r2SCAN predicts that Sr2CaGa2As4 (space group C2/m) (ε_biax = -1.2% in the (001) plane) has a strain energy of 2.463 meV atom⁻¹ and an average of the two in-plane principal stresses (tension taken as positive) of -1.266 GPa.

PET-OMat-S+D3(BJ) (machine-learned potential) gives C6H8Al2O4 (space group P-1) (uniaxial strain ∥ [001]: -1%) a strain energy of 0.026 meV atom⁻¹ and a uniaxial stress (tension positive) of -0.082 GPa.

PBEsol gives KH2PO3Se (space group Cm) (+3.6% shear deformation between [100] and [010]) a strain energy of 1.399 meV atom⁻¹ and a σ_shear of 0.843 GPa.

r2SCAN predicts that CdZn2O3 (space group P3m1) (ε_biax = +0.75% in the (10-10) plane) has a strain energy of 0.729 meV atom⁻¹ and an average of the two in-plane principal stresses (tension taken as positive) of 1.205 GPa.

PET-MAD-S 1.6 (machine-learned potential) predicts that BeCd5Te6 (space group P3m1) (ε_biax = +1.2% in the (11-20) plane) has a strain energy of 2.014 meV atom⁻¹ and an average of the two in-plane principal stresses (tension taken as positive) of 0.783 GPa.

PET-OMAD-S (machine-learned potential) predicts that CaVCrB6 (space group Imm2) (ε_biax = +0.8% in the (001) plane) has a strain energy of 1.446 meV atom⁻¹ and an average of the two in-plane principal stresses (tension taken as positive) of 3.100 GPa.

PET-OMAD-S (machine-learned potential) gives CsCl-type RuGa (ε_biax = -0.75% in the (001) plane) a strain energy of 1.290 meV atom⁻¹ and an average of the two in-plane principal stresses (tension taken as positive) of -2.110 GPa.

r2SCAN+rVV10 predicts that Ca2NiAu3Ga4 (space group P-4m2) (+3.6% biaxial strain in the (100) plane, other dimensions held) (remark: doubtful) has a strain energy of 30.27 meV atom⁻¹.

MACE-MPA-0 (machine-learned potential) predicts that Al8C2S7O (space group Cm) (ε_biax = -0.75% in the (010) plane) has a strain energy of 0.712 meV atom⁻¹ and an average of the two in-plane principal stresses (tension taken as positive) of -0.808 GPa.

PBEsol gives Hg5ZnSe5Te (space group P3) ((0001) plane strained biaxially by +3%, remaining dimensions unchanged) a strain energy of 15.99 meV atom⁻¹ and an average of the two in-plane principal stresses (tension taken as positive) of 3.006 GPa.

MACE-MPA-0 (machine-learned potential) predicts that Ti6CoPt (space group I4/mmm) (ε_biax = -2% in the (001) plane) has a strain energy of 4.633 meV atom⁻¹ and an average of the two in-plane principal stresses (tension taken as positive) of -2.375 GPa.

r2SCAN gives Nb2RuCo3 (space group R-3m) (ε_biax = +3% in the (0001) plane) (remark: doubtful) a strain energy of 29.06 meV atom⁻¹.

PBEsol predicts that Mn2FeCoC4 (space group I-4) (-3.6% uniaxial strain along [001], other dimensions held) (remark: doubtful) has a strain energy of 13.76 meV atom⁻¹.

Tersoff (force field) predicts that β-beryllium oxide (uniaxial strain ∥ [100]: -1%) has a strain energy of 0.924 meV atom⁻¹ and a uniaxial stress (tension positive) of -3.776 GPa.

MACE-MPA-0 (machine-learned potential) gives SrTa4O11 (space group P6322) (uniaxial strain ∥ [1-100]: -1%) a strain energy of 0.368 meV atom⁻¹ and a uniaxial stress (tension positive) of -0.892 GPa.

PET-MAD-S 1.6 (machine-learned potential) predicts that Mg4ZnCdO6 (space group C2) (-1% uniaxial strain along [010]) has a strain energy of 0.740 meV atom⁻¹ and a uniaxial stress (tension positive) of -2.462 GPa.

SevenNet-l3i5+D3(BJ) (machine-learned potential) predicts that Ga4Te2SeS (space group Pm) (+2% uniaxial strain along [010]) has a strain energy of -1.499 meV atom⁻¹ and a uniaxial stress (tension positive) of 0.888 GPa.

PBEsol gives Co2WSi3 (space group P-4m2) (ε_biax = -0.8% in the (001) plane) a strain energy of 2.104 meV atom⁻¹ and an average of the two in-plane principal stresses (tension taken as positive) of -3.119 GPa.

r2SCAN predicts that K2PdHg2Cl8 (space group C2/m) (ε_biax = +3% in the (100) plane) has a strain energy of 2.939 meV atom⁻¹ and an average of the two in-plane principal stresses (tension taken as positive) of 0.689 GPa.

rVV10 gives Sc2SeTe2 (space group R-3m) (+2.4% biaxial strain in the (0001) plane) a strain energy of 8.812 meV atom⁻¹ and an average of the two in-plane principal stresses (tension taken as positive) of 2.027 GPa.

GAM predicts that Hf2TiPd4P4 (space group Pm) (-2.25% uniaxial deformation along [001], cell otherwise fixed) has a strain energy of 8.589 meV atom⁻¹ and a uniaxial stress (tension positive) of -7.474 GPa.

CHGNet 0.3.0 (machine-learned potential) gives rock salt cadmium telluride (+1.6% uniaxial deformation along [001], cell otherwise fixed) a strain energy of 1.199 meV atom⁻¹ and a uniaxial stress (tension positive) of 0.661 GPa.

PET-OMAD-S (machine-learned potential) gives SrAg2Si2 (space group I4/mmm) (ε_biax = +1% in the (001) plane) a strain energy of 1.282 meV atom⁻¹ and an average of the two in-plane principal stresses (tension taken as positive) of 1.101 GPa.

MACE-MPA-0 (machine-learned potential) predicts that MoCo2NiSi5 (space group Cm) (uniaxial strain ∥ [001]: +1%) has a strain energy of 0.626 meV atom⁻¹ and a uniaxial stress (tension positive) of 1.469 GPa.